Relaxed structures from a DFT study of interstitial Be at the P core of the 90° Shockley partial in InP (F-43m)

They can include metastable forms and reference structures, such as a clean host or a free molecule. Learned potentials proposed many of the starting structures, and made any amorphous part.

The defect in the dipole's cell (BeIn288P288, charge +1, net moment 1 μB), relaxed in r2SCAN:
577
Lattice="20.4103 -20.5032 0.021 22.9027 20.5032 -0.0398 0 0 16.707" pbc="T T T"
P 11.422 -10.657 0.025
P 21.135 -7.266 0.002
P 28.302 -7.272 0.002
In 23.545 -6.406 0
In 30.702 -6.443 0.024
In 8.957 -6.344 0.021
P 30.783 -3.875 0.013
P 37.694 -3.937 0.001
P 8.853 -3.796 0.015
P 23.693 -3.844 -0.004
In 3.962 -2.968 0.006
In 18.931 -2.987 -0.003
P 19.364 -0.453 -0.009
In 1.104 0.43 0.003
In 8.182 0.413 0.035
P 36.873 2.934 -0.009
P 22.07 2.985 -0.01
In 17.375 3.898 -0.004
In 24.483 3.851 -0.008
P 17.441 6.441 0.008
In 19.827 7.282 0.004
In 27.037 7.289 -0.021
In 34.336 7.266 0.005
P 12.649 9.786 -0.013
P 19.842 9.831 0.006
P 27.069 9.842 -0.023
In 15.042 10.62 0.033
In 22.231 10.699 -0.004
In 29.478 10.727 0.028
P 22.183 13.254 -0.013
P 29.441 13.276 -0.012
In 17.391 14.019 -0.002
In 24.581 14.119 -0.012
P 24.453 16.67 -0.036
In 19.637 17.492 -0.03
P 3.529 -0.434 0.066
In 31.868 3.751 0.118
P 31.918 6.342 0.091
P 15.007 13.168 0.088
In 14.543 0.594 0.195
In 33.185 -3.098 0.291
P 33.937 -0.627 0.911
In 12.054 0.6 1.463
P 36.011 -0.636 1.751
P 12.756 -3.711 1.927
In 12.679 -6.286 2.029
P 30.056 -0.506 2.01
In 25.389 0.434 1.991
In 40.844 0.449 2.039
P 11.425 3.041 2.013
In 6.752 3.898 2.03
In 13.787 3.941 2.047
In 9.062 7.278 2.028
P 22.837 20.06 2.047
P 17.618 -17.506 2.087
In 20.031 -16.646 2.092
P 19.904 -14.093 2.086
P 27.079 -14.06 2.066
In 15.04 -13.261 2.098
In 22.314 -13.242 2.087
P 15.039 -10.683 2.093
P 22.282 -10.685 2.086
P 29.447 -10.683 2.076
In 31.857 -9.907 2.088
In 17.468 -9.82 2.094
In 24.683 -9.826 2.087
In 10.224 -9.746 2.119
P 31.845 -7.368 2.093
P 17.519 -7.255 2.099
P 24.719 -7.27 2.086
P 10.235 -7.164 2.103
In 19.946 -6.405 2.092
In 27.119 -6.43 2.085
P 27.227 -3.87 2.077
P 5.22 -3.803 2.107
P 20.1 -3.845 2.096
In 36.519 -3.149 2.105
In 22.524 -2.973 2.08
In 29.623 -3.049 2.096
In 7.645 -2.902 2.142
In 15.284 -2.924 2.058
P 15.907 -0.438 2.116
P 22.949 -0.432 2.058
In 4.779 0.437 2.13
In 18.28 0.424 2.107
P 4.387 2.981 2.07
P 18.509 2.982 2.083
P 25.709 2.986 2.063
In 35.546 3.717 2.08
In 28.159 3.815 2.076
In 20.899 3.851 2.084
P 35.518 6.317 2.073
P 21.027 6.408 2.081
P 28.254 6.389 2.061
P 13.844 6.474 2.083
In 16.248 7.26 2.098
In 23.428 7.277 2.078
P 16.248 9.805 2.117
P 23.445 9.835 2.079
P 30.713 9.833 2.097
In 18.636 10.659 2.097
In 25.85 10.697 2.083
P 18.586 13.211 2.097
P 25.816 13.258 2.07
In 20.969 14.086 2.08
In 28.225 14.147 2.081
P 20.837 16.641 2.059
In 23.222 17.516 2.052
In 34.226 -6.55 2.223
In 30.68 7.256 2.152
P 7.233 -0.368 2.252
P 33.036 2.875 2.256
P 34.172 -4.012 2.409
In 32.362 0.399 2.659
P 12.32 -0.412 3.854
In 28.833 0.418 4.041
In 37.088 0.421 3.993
P 13.863 -7.176 4.15
In 11.648 -2.875 4.087
P 26.448 -0.444 4.131
P 39.566 -0.439 4.059
P 14.925 2.974 4.119
P 36.848 2.967 4.149
P 7.873 3.109 4.14
In 39.288 3.838 4.13
In 10.264 3.94 4.111
P 10.255 6.481 4.118
P 24.437 16.647 4.142
In 19.637 17.525 4.135
P 21.222 -17.514 4.18
In 23.624 -16.657 4.182
P 16.281 -14.105 4.178
P 23.499 -14.105 4.177
In 25.897 -13.253 4.171
In 18.702 -13.245 4.177
P 11.426 -10.672 4.193
P 18.677 -10.686 4.176
P 25.851 -10.701 4.174
In 28.249 -9.878 4.169
In 13.842 -9.758 4.17
In 21.092 -9.832 4.175
P 21.14 -7.273 4.174
P 28.248 -7.336 4.174
In 30.66 -6.602 4.187
In 16.316 -6.36 4.182
In 23.545 -6.407 4.171
In 9.034 -6.22 4.192
P 30.645 -4.077 4.167
P 37.705 -3.909 4.208
P 16.433 -3.799 4.189
P 23.687 -3.85 4.167
P 9.067 -3.619 4.198
In 3.933 -2.977 4.183
In 18.901 -2.966 4.178
In 26.091 -2.994 4.162
P 3.532 -0.439 4.173
P 19.364 -0.435 4.234
In 1.129 0.44 4.15
In 14.717 0.403 4.192
In 21.792 0.431 4.176
P 29.357 2.946 4.185
P 22.089 2.984 4.165
In 17.313 3.83 4.162
In 24.503 3.847 4.156
P 31.888 6.349 4.24
P 17.425 6.389 4.18
P 24.63 6.412 4.166
In 19.823 7.245 4.174
In 34.318 7.247 4.16
In 12.652 7.285 4.168
In 27.04 7.281 4.168
P 12.641 9.824 4.174
P 19.836 9.801 4.178
P 27.09 9.848 4.165
In 15.049 10.608 4.212
In 22.228 10.672 4.171
In 29.505 10.753 4.172
P 22.178 13.229 4.164
P 29.511 13.328 4.157
In 17.392 14.039 4.19
In 24.576 14.092 4.158
In 31.85 3.765 4.334
P 15.027 13.147 4.266
In 8.359 0.593 4.38
In 32.932 -3.134 4.485
P 32.256 -0.646 5.129
In 10.844 0.593 5.65
P 30.177 -0.641 5.95
P 36.124 -0.504 6.139
In 40.818 0.433 6.148
In 29.583 -3.137 6.238
In 25.358 0.448 6.247
P 11.431 3.04 6.174
In 20.889 3.836 6.248
In 28.126 3.845 6.244
In 13.821 3.856 6.221
P 13.838 6.412 6.236
P 35.567 6.403 6.243
In 9.063 7.273 6.22
P 25.807 13.24 6.245
In 20.97 14.094 6.246
In 28.212 14.127 6.232
P 20.834 16.652 6.226
In 23.22 17.527 6.224
P 22.847 20.075 6.193
P 17.595 -17.517 6.263
In 20.015 -16.659 6.267
P 19.896 -14.103 6.272
P 27.078 -14.066 6.273
In 22.307 -13.252 6.269
In 15.082 -13.217 6.263
P 15.056 -10.652 6.253
P 22.274 -10.694 6.267
P 29.448 -10.684 6.26
In 31.852 -9.885 6.288
In 17.484 -9.811 6.262
In 24.674 -9.834 6.259
In 10.226 -9.748 6.274
P 17.531 -7.253 6.255
P 24.705 -7.28 6.263
P 31.845 -7.344 6.299
P 10.235 -7.167 6.275
In 27.108 -6.459 6.265
In 19.956 -6.405 6.261
In 12.678 -6.288 6.261
P 27.19 -3.904 6.261
P 5.2 -3.829 6.259
P 20.106 -3.85 6.254
P 12.744 -3.708 6.268
In 36.506 -3.054 6.277
In 22.528 -2.983 6.258
In 7.613 -2.907 6.261
In 15.252 -2.908 6.299
P 6.989 -0.424 6.314
P 22.954 -0.443 6.262
In 4.62 0.431 6.296
In 18.121 0.43 6.307
P 4.377 2.986 6.257
P 18.486 2.976 6.255
P 25.691 2.997 6.254
In 35.639 3.84 6.277
In 6.753 3.889 6.256
P 21.023 6.398 6.264
P 28.244 6.411 6.287
In 16.232 7.241 6.266
In 23.428 7.263 6.261
In 30.668 7.284 6.281
P 16.244 9.79 6.296
P 23.443 9.822 6.26
P 30.708 9.854 6.264
In 18.634 10.645 6.263
In 25.848 10.681 6.252
P 18.594 13.195 6.266
In 34.235 -6.538 6.368
P 15.661 -0.373 6.416
P 33.218 2.935 6.43
P 34.191 -3.993 6.485
In 33.843 0.453 6.822
P 10.572 -0.428 8.027
In 29.124 0.409 8.185
In 37.359 0.399 8.172
In 25.891 -13.204 8.346
P 25.87 -10.655 8.349
In 13.854 -9.788 8.347
In 28.275 -9.827 8.345
P 13.897 -7.221 8.326
In 16.34 -6.391 8.348
P 16.486 -3.839 8.344
P 23.691 -3.845 8.349
In 18.931 -2.988 8.349
In 26.098 -2.974 8.342
In 11.275 -2.891 8.257
P 19.363 -0.453 8.344
P 39.744 -0.455 8.28
P 26.636 -0.443 8.263
In 21.765 0.433 8.329
P 36.874 2.935 8.347
P 7.931 2.986 8.322
P 22.07 2.985 8.343
P 29.392 2.959 8.304
P 15.001 3.106 8.334
In 10.292 3.895 8.274
In 17.375 3.897 8.347
In 24.483 3.85 8.337
In 39.289 3.854 8.325
P 31.919 6.343 8.335
P 10.254 6.441 8.3
In 12.657 7.244 8.324
In 19.828 7.281 8.341
In 34.338 7.268 8.327
P 12.649 9.786 8.338
In 22.231 10.699 8.339
In 29.476 10.736 8.331
P 22.184 13.253 8.337
P 29.441 13.284 8.331
In 17.39 14.021 8.349
In 24.582 14.118 8.324
P 24.454 16.67 8.312
In 19.637 17.492 8.321
P 21.213 -17.52 8.357
In 23.611 -16.656 8.361
P 16.267 -14.09 8.366
P 23.506 -14.099 8.357
In 18.693 -13.238 8.363
P 11.423 -10.655 8.368
P 18.671 -10.678 8.357
In 21.088 -9.826 8.355
P 21.135 -7.266 8.355
P 28.302 -7.272 8.354
In 23.545 -6.406 8.353
In 30.702 -6.443 8.375
In 8.957 -6.341 8.361
P 30.781 -3.876 8.361
P 37.693 -3.934 8.353
P 8.853 -3.793 8.365
In 3.963 -2.968 8.358
P 3.53 -0.434 8.419
In 1.105 0.431 8.355
In 8.183 0.413 8.387
P 17.442 6.441 8.355
P 24.632 6.411 8.373
In 27.041 7.289 8.381
P 19.843 9.831 8.356
P 27.07 9.842 8.366
In 15.042 10.62 8.384
P 15.007 13.169 8.441
In 14.543 0.594 8.547
In 31.865 3.755 8.468
In 33.183 -3.099 8.64
P 33.934 -0.626 9.253
In 12.054 0.601 9.815
P 36.005 -0.634 10.098
P 12.758 -3.703 10.28
In 25.371 0.415 10.343
In 30.764 7.37 10.335
P 17.618 -17.508 10.442
In 20.031 -16.648 10.447
P 19.905 -14.095 10.446
P 27.08 -14.06 10.419
In 22.314 -13.243 10.444
P 15.03 -10.686 10.445
P 22.281 -10.687 10.441
P 29.447 -10.684 10.43
In 31.858 -9.907 10.441
In 17.463 -9.825 10.447
In 24.682 -9.828 10.441
P 31.845 -7.369 10.446
P 24.717 -7.273 10.439
In 19.942 -6.41 10.445
In 27.118 -6.435 10.438
In 12.688 -6.275 10.38
P 20.093 -3.85 10.45
P 27.224 -3.875 10.428
In 29.621 -3.061 10.447
In 22.516 -2.982 10.433
In 15.286 -2.921 10.411
P 30.05 -0.518 10.355
P 22.933 -0.441 10.414
In 40.845 0.447 10.393
P 4.388 2.981 10.423
P 11.424 3.042 10.365
P 18.505 2.98 10.435
P 25.69 2.967 10.415
In 28.148 3.743 10.416
In 35.543 3.712 10.432
In 20.894 3.848 10.434
In 6.753 3.898 10.384
In 13.786 3.941 10.399
P 35.475 6.315 10.428
P 20.993 6.407 10.435
P 13.841 6.474 10.434
In 9.064 7.278 10.381
In 16.245 7.26 10.445
In 23.377 7.29 10.421
P 23.433 9.845 10.435
P 30.722 9.91 10.429
In 18.633 10.66 10.445
In 25.825 10.738 10.423
P 18.586 13.211 10.447
P 25.809 13.286 10.422
In 20.967 14.088 10.428
In 28.227 14.148 10.429
P 20.837 16.642 10.411
In 23.222 17.516 10.401
P 22.838 20.06 10.399
In 15.015 -13.264 10.457
In 10.248 -9.707 10.453
P 17.514 -7.259 10.452
P 10.241 -7.138 10.451
P 5.223 -3.802 10.46
In 36.515 -3.149 10.457
In 7.647 -2.9 10.493
P 15.906 -0.437 10.469
In 4.781 0.438 10.484
In 18.278 0.423 10.46
P 16.246 9.805 10.468
In 34.225 -6.549 10.576
P 7.235 -0.367 10.605
P 33.033 2.87 10.601
P 28.34 6.343 10.602
P 34.167 -4.009 10.761
In 32.351 0.391 11
P 12.319 -0.41 12.207
In 37.084 0.419 12.346
In 11.65 -2.872 12.441
P 39.563 -0.44 12.41
In 28.82 0.381 12.389
P 21.223 -17.517 12.534
In 23.625 -16.659 12.536
P 16.263 -14.108 12.531
P 23.502 -14.106 12.532
In 25.899 -13.254 12.525
In 18.69 -13.249 12.531
P 11.405 -10.652 12.545
P 18.671 -10.69 12.53
P 25.851 -10.703 12.527
In 28.249 -9.88 12.522
In 13.84 -9.758 12.524
In 21.087 -9.836 12.529
P 21.135 -7.279 12.528
P 28.247 -7.338 12.528
P 13.86 -7.176 12.503
In 30.66 -6.607 12.541
In 16.315 -6.362 12.535
In 23.54 -6.415 12.525
In 9.035 -6.213 12.547
P 30.642 -4.082 12.52
P 23.679 -3.859 12.52
P 16.43 -3.801 12.543
In 3.937 -2.978 12.537
In 18.897 -2.969 12.532
In 26.084 -3.009 12.515
P 26.434 -0.463 12.482
P 3.535 -0.439 12.527
In 1.13 0.437 12.504
In 14.716 0.403 12.546
In 21.783 0.425 12.532
P 29.349 2.913 12.537
P 14.922 2.974 12.473
P 22.077 2.98 12.519
P 36.843 2.965 12.502
P 7.873 3.108 12.494
In 17.309 3.828 12.516
In 24.494 3.824 12.507
In 39.285 3.835 12.483
In 10.265 3.94 12.464
Be 29.444 6.121 12.536
P 17.407 6.387 12.534
P 24.548 6.399 12.519
P 10.256 6.481 12.472
In 19.797 7.25 12.527
In 12.653 7.285 12.522
In 34.271 7.272 12.506
In 26.869 7.387 12.521
P 12.641 9.824 12.528
P 19.826 9.804 12.531
P 27.065 9.915 12.519
In 22.213 10.684 12.525
In 29.505 10.758 12.529
P 22.173 13.239 12.517
P 29.51 13.331 12.513
In 17.393 14.038 12.542
In 24.568 14.11 12.511
P 24.436 16.66 12.495
In 19.636 17.524 12.487
P 37.704 -3.91 12.558
P 9.067 -3.614 12.552
P 19.356 -0.437 12.589
P 31.67 6.296 12.592
In 15.049 10.609 12.565
P 15.027 13.148 12.619
In 8.359 0.593 12.734
In 31.848 3.689 12.705
In 32.928 -3.138 12.841
P 32.252 -0.647 13.478
In 10.844 0.593 14.006
P 30.175 -0.651 14.301
P 36.126 -0.512 14.491
In 40.815 0.432 14.501
P 11.43 3.04 14.529
P 28.32 6.367 14.465
P 22.846 20.076 14.547
P 17.594 -17.519 14.615
In 20.015 -16.662 14.619
P 19.894 -14.105 14.621
P 27.08 -14.066 14.627
In 22.306 -13.253 14.62
In 15.049 -13.222 14.609
P 15.044 -10.657 14.608
P 22.273 -10.695 14.62
P 29.449 -10.684 14.614
In 31.853 -9.885 14.643
In 17.477 -9.816 14.616
In 24.673 -9.836 14.612
In 10.244 -9.721 14.645
P 17.526 -7.258 14.609
P 24.704 -7.282 14.617
P 10.238 -7.149 14.634
In 27.107 -6.462 14.619
In 19.952 -6.41 14.615
In 12.684 -6.281 14.618
P 20.101 -3.854 14.609
P 27.189 -3.907 14.616
P 5.202 -3.831 14.616
P 12.745 -3.703 14.623
In 29.584 -3.146 14.595
In 36.509 -3.059 14.631
In 22.523 -2.99 14.611
In 7.614 -2.907 14.618
P 22.946 -0.45 14.616
In 25.351 0.429 14.601
P 4.378 2.986 14.611
P 18.481 2.975 14.61
P 25.671 2.981 14.61
In 20.884 3.834 14.606
In 28.112 3.775 14.606
In 35.634 3.834 14.631
In 6.754 3.888 14.61
In 13.82 3.856 14.576
P 13.836 6.412 14.593
P 20.987 6.397 14.617
P 35.514 6.399 14.589
In 16.229 7.242 14.625
In 9.066 7.273 14.574
In 23.374 7.276 14.623
P 23.429 9.833 14.611
P 30.715 9.902 14.636
In 18.632 10.645 14.621
In 25.822 10.722 14.619
P 18.593 13.196 14.621
P 25.799 13.269 14.601
In 20.968 14.096 14.604
In 28.216 14.125 14.595
P 20.833 16.653 14.58
In 23.219 17.528 14.582
P 31.845 -7.344 14.654
In 34.235 -6.537 14.722
In 15.253 -2.907 14.654
P 6.989 -0.424 14.668
In 4.62 0.431 14.651
In 18.118 0.429 14.663
P 16.242 9.79 14.651
P 34.191 -3.992 14.84
P 15.659 -0.372 14.771
P 33.219 2.918 14.797
In 30.748 7.365 14.794
In 33.843 0.435 15.185
P 10.572 -0.429 16.383
In 29.133 0.411 16.545
In 37.357 0.397 16.526
In 11.274 -2.892 16.615
P 39.744 -0.455 16.634
P 26.645 -0.443 16.615
In 10.292 3.895 16.629
P 21.213 -17.52 16.71
In 23.611 -16.657 16.714
P 16.262 -14.091 16.703
P 23.506 -14.099 16.708
In 18.69 -13.238 16.707
In 25.891 -13.204 16.699
P 18.67 -10.678 16.709
P 25.87 -10.655 16.702
In 13.852 -9.789 16.707
In 21.088 -9.826 16.708
In 28.275 -9.827 16.699
P 13.897 -7.222 16.681
In 16.34 -6.392 16.704
P 16.486 -3.84 16.699
In 26.101 -2.974 16.698
In 21.767 0.433 16.684
P 7.931 2.986 16.676
P 29.392 2.962 16.675
P 15.001 3.106 16.689
In 39.288 3.853 16.676
P 10.254 6.441 16.655
P 24.629 6.411 16.679
In 12.657 7.244 16.681
